Computed values

According to DFT (r2SCAN), AuRhTi2 (space group P4/mmm) has an interband ε2 (3 eV) of 15 and an interband ε2 (5 eV) of 9.0.

According to r2SCAN+rVV10, AuSbSe (space group Cm) has an interband ε2 (0.5 eV) of 9.5, an interband ε2 (0.75 eV) of 15, an interband ε2 (1 eV) of 22, an interband ε2 (1.25 eV) of 28, an interband ε2 (1.5 eV) of 29 and an interband ε2 (2 eV) of 23.

According to DFT (r2SCAN), SnZnAg (space group C2/m) has an interband ε2 (0.5 eV) of 63, an interband ε2 (0.75 eV) of 54, an interband ε2 (1 eV) of 48, an interband ε2 (1.25 eV) of 41, an interband ε2 (1.5 eV) of 35 and an interband ε2 (2 eV) of 25.

At the DFT (r2SCAN) level, Rh12Mg2P7 (space group P-6) shows an interband ε2 (0.5 eV) of 51, an interband ε2 (0.75 eV) of 41, an interband ε2 (1 eV) of 31, an interband ε2 (1.25 eV) of 24, an interband ε2 (1.5 eV) of 23 and an interband ε2 (2 eV) of 20.

According to r2SCAN+rVV10, 1T-VSeS has an interband ε2 (0.5 eV) of 20, an interband ε2 (0.75 eV) of 20, an interband ε2 (1 eV) of 23, an interband ε2 (1.25 eV) of 21, an interband ε2 (1.5 eV) of 12 and an interband ε2 (2 eV) of 16.

At the DFT (r2SCAN) level, YSc2Zn2 (space group Cmcm) shows an interband ε2 (0.5 eV) of 48, an interband ε2 (0.75 eV) of 30, an interband ε2 (1 eV) of 20, an interband ε2 (1.25 eV) of 20, an interband ε2 (1.5 eV) of 19 and an interband ε2 (2 eV) of 17.

According to DFT (r2SCAN), GaCu2La2 (space group Cmmm) has an interband ε2 (3 eV) of 9.2 and an interband ε2 (5 eV) of 7.1.

According to DFT (r2SCAN), NbZrC2 (space group P4/mmm) has an interband ε2 (3 eV) of 13 and an interband ε2 (5 eV) of 12.

According to DFT (r2SCAN), AlGa6 (space group P4/nbm) has an interband ε2 (3 eV) of 9.8 and an interband ε2 (5 eV) of 2.3.

According to DFT (r2SCAN), Pd2Al (space group Pnma) has an interband ε2 (3 eV) of 9.7 and an interband ε2 (5 eV) of 5.9.

According to DFT (r2SCAN), MoNb2Ta (space group F-43m) has an interband ε2 (0.5 eV) of 40, an interband ε2 (0.75 eV) of 19, an interband ε2 (1 eV) of 14, an interband ε2 (1.25 eV) of 15, an interband ε2 (1.5 eV) of 21 and an interband ε2 (2 eV) of 18.

At the DFT (r2SCAN) level, Au4Pd4Ti (space group I4/mmm) shows an interband ε2 (3 eV) of 12 and an interband ε2 (5 eV) of 5.7.